Q: What does r2SCAN+rVV10 give for a Pca2_1 HfO₂ (011) slab in vacuum (8 cation layers) (polar axis c, with 1 × (O²⁻ added on the positive face and O²⁻ taken off on the negative face) per 37 Å² cell) (remark: not checked against measurements; includes the effect of the field from its faces' net charge; it may have no barrier to the lower form; only metastable)?
A: The surface excess energy per unit area relative to the parent crystal, averaged over both sides is 2.157 J/m2, the E_rel (reference: bulk monoclinic P21/c) is 669.8 meV per cation and the energy relative to the most stable structure found for this film is 55 meV per cation.

Q: What does LDA on r2SCAN+rVV10 geometries give for a Pca2_1 Hf₀.₅Zr₀.₅O₂ (100) slab in vacuum (6 cation layers) (polar axis c, Hf and Zr in alternate planes, in-plane lattice relaxed, with areas as cut, bare, faces named by its polarization as cut) (remark: not checked against measurements; the film left that phase as it relaxed, and what it became depends on the search)?
A: The surface excess energy per unit area relative to the parent crystal, averaged over both sides is 1.351 J/m2, the E_rel (reference: bulk monoclinic P21/c) is 401.8 meV per cation and the vacuum level on the side the polarization points toward minus that on the opposite side is 0.00 eV.

Q: What does LDA on r2SCAN+rVV10 geometries give for a free-standing (011) film of 8 cation layers cut from polar orthorhombic (Pca21) ZrO2 (polar axis c, with 3 NH3 taken up on each face per 38 Å² cell) (remark: not checked against measurements; includes the effect of the field from its faces' net charge; it may have no barrier to the lower form; only metastable)?
A: The slab energy in excess of the bulk crystal and free NH₃ at 0 K, divided by the total area of both surfaces is 0.165 J/m2 and the ΔE vs. bulk m-phase (P21/c) and free NH₃ at 0 K is 88.8 meV per cation.